Computed values

1. hydroxylated α-cristobalite SiO2(101) (single silanols, 4.9 OH/nm²), reaction O-InMe2* + MeNH2 → O-InMe(NHMe)* + CH4 (co-reactant's ligand exchange; following O-H* + InMe3 → O-InMe2* + CH4; the grafted In is bonded to one O and one OH of the surface), 1.63 nm² cell: r2SCAN+rVV10 ZPE contribution to Ea (from the adsorbed state) -0.12 eV, ΔZPE‡ relative to the separated reactants -0.09 eV